{"compound": "AlGa₃In₄Se₈", "space_group": "P-42m", "system": "substitutional zinc on the indium site, substitution level 1/8", "method": "MACE-MPA-0 (machine-learned potential)", "ΔE_sub [eV]": 0.41}
{"compound": "Au₄Pd₂Ti", "space_group": "C2/m", "system": "substitutional molybdenum on the titanium site, substitution level 1/4", "method": "PBEsol", "ΔE_sub [eV]": 2.30}
{"compound": "AgCuLaY", "space_group": "P4mm", "system": "substitutional cadmium on the copper site, substitution level 1/8", "method": "PET-OMat-S (machine-learned potential)", "ΔE_sub [eV]": -0.21}
{"compound": "RuSb₃Zr₅", "space_group": "P6₃/mcm", "system": "substitutional silicon on the antimony site, substitution level 1/12", "method": "BEEF-vdW", "remark": "doubtful: it includes the strain energy of another functional's geometry", "ΔE_sub [eV]": -0.30}
{"compound": "Ga₂InSb₃", "space_group": "P3m1", "system": "substitutional tin on the antimony site (site 3 of 6), substitution level 1/18", "method": "r²SCAN", "ΔE_sub [eV]": 0.70}
{"compound": "Co2Pd9Au", "space_group": "P4/mmm", "system": "Fe substituting for Co, 1 in 8", "method": "PBEsol", "ΔE_sub [eV]": -0.59}
{"compound": "yttrium tetraboride", "space_group": "P4/mbm", "system": "substitutional phosphorus on the boron site (site 1 of 3), substitution level 1/32", "method": "r²SCAN", "ΔE_sub [eV]": 3.59}
{"compound": "Cu3SbSe4", "space_group": "I-42m", "system": "Mn substituting for Sb, 1 in 4", "method": "PBEsol", "ΔE_sub [eV]": -0.25}
{"compound": "Ba₂Ga₃Si", "space_group": "P-6m2", "system": "substitutional antimony on the silicon site, substitution level 1/4", "method": "r2SCAN+SOC", "remark": "doubtful: it includes the strain energy of another functional's geometry", "ΔE_sub [eV]": -0.66}
{"compound": "molybdic oxide-II", "system": "substitutional tin on the molybdenum site, substitution level 1/8", "method": "r2SCAN+rVV10", "ΔE_sub [eV]": 5.84}
{"compound": "AlAsIn₃Sb₃", "space_group": "P3m1", "system": "substitutional tin on the aluminum site, substitution level 1/4", "method": "LDA", "remark": "doubtful: it includes the strain energy of another functional's geometry", "ΔE_sub [eV]": 0.61}
{"compound": "In₂Pt₃", "space_group": "P6₃/mmc", "system": "substitutional beryllium on the platinum site, substitution level 1/24", "method": "r2SCAN+rVV10", "remark": "doubtful", "ΔE_sub [eV]": 0.67}
{"compound": "pentaniobium trisilicide", "space_group": "Fmmm", "system": "substitutional hafnium on the niobium site (4-fold site), substitution level 1/20", "method": "PET-OMAD-S (machine-learned potential)", "ΔE_sub [eV]": 0.00}
{"compound": "AlLu₂O₆Sc", "space_group": "R3", "system": "substitutional zirconium on the scandium site, substitution level 1/4", "method": "PET-OMat-S (machine-learned potential)", "ΔE_sub [eV]": 0.76}
{"compound": "L21 AlCu₂Ti", "system": "substitutional gold on the aluminum site, substitution level 1/8", "method": "r²SCAN", "ΔE_sub [eV]": 0.32}
{"compound": "LaY2Pd9", "space_group": "P4/mmm", "system": "Cu substituting for Pd (site 2 of 4), 1 in 18", "method": "r2SCAN+rVV10", "ΔE_sub [eV]": 0.62}
{"compound": "CuSb₃Sn₂", "space_group": "Cc", "system": "substitutional gallium on the tin site (site 2 of 2), substitution level 1/12", "method": "BEEF-vdW", "remark": "doubtful: it includes the strain energy of another functional's geometry", "ΔE_sub [eV]": -0.27}
{"compound": "Cu₃LaS₃", "space_group": "R-3", "system": "substitutional bismuth on the sulfur site, substitution level 1/12", "method": "r²SCAN", "ΔE_sub [eV]": 3.25}
{"compound": "AgBrH₃N", "space_group": "P2₁/m", "system": "substitutional carbon on the nitrogen site, substitution level 1/12", "method": "PET-OMat-S (machine-learned potential)", "ΔE_sub [eV]": 2.51}
{"compound": "manganese ditelluride", "space_group": "Cmcm", "system": "substitutional niobium on the manganese site, substitution level 1/8", "method": "LDA", "remark": "doubtful: it includes the strain energy of another functional's geometry", "ΔE_sub [eV]": -0.89}
{"compound": "La2Pt2Ge3", "space_group": "P21/m", "system": "Ga substituting for Ge (3-fold site), 1 in 12", "method": "HSE06", "ΔE_sub [eV]": 0.11}
{"compound": "LaMgNO", "space_group": "Pca2₁", "system": "substitutional gallium on the magnesium site, substitution level 1/8", "method": "AM05", "remark": "doubtful: it includes the strain energy of another functional's geometry", "ΔE_sub [eV]": 1.92}
{"compound": "manganese aluminum", "space_group": "Pm-3m", "system": "substitutional magnesium on the manganese site, substitution level 1/16", "method": "PBEsol", "ΔE_sub [eV]": 1.13}
{"compound": "Ta2NbSb", "space_group": "P42/mmc", "system": "Mo substituting for Nb, 1 in 8", "method": "r²SCAN", "ΔE_sub [eV]": 0.32}
{"compound": "Mg4Rh2AuCu", "space_group": "R-3m", "system": "Cd substituting for Mg (14-fold site), 1 in 16", "method": "PET-OMAD-S (machine-learned potential)", "ΔE_sub [eV]": 0.48}
{"compound": "body-centered cubic vanadium metal", "system": "substitutional gadolinium impurity, substitution level 1/32", "method": "PBEsol", "ΔE_sub [eV]": 2.10}
{"compound": "VZn₇", "space_group": "Fm-3m", "system": "substitutional molybdenum on the vanadium site, substitution level 1/4", "method": "r²SCAN", "ΔE_sub [eV]": -0.07}
{"compound": "W6PtNi", "space_group": "P4/mmm", "system": "Fe substituting for Ni, 1 in 4", "method": "r²SCAN", "ΔE_sub [eV]": 0.69}
{"compound": "C₈NbTa₃Ti₄", "space_group": "P-1", "system": "substitutional boron on the carbon site (site 4 of 4), substitution level 1/16", "method": "PBEsol", "ΔE_sub [eV]": 0.49}
{"compound": "Hf2MoPt", "space_group": "Fm-3m", "system": "Ag substituting for Pt, 1 in 8", "method": "r²SCAN", "remark": "doubtful", "ΔE_sub [eV]": 2.83}
{"compound": "AuBiK₂", "space_group": "Cmcm", "system": "substitutional germanium on the bismuth site, substitution level 1/8", "method": "r²SCAN", "ΔE_sub [eV]": 1.09}
{"compound": "Ti2TaZn6", "space_group": "P6/mmm", "system": "Ag substituting for Zn, 1 in 18", "method": "r²SCAN", "ΔE_sub [eV]": 0.90}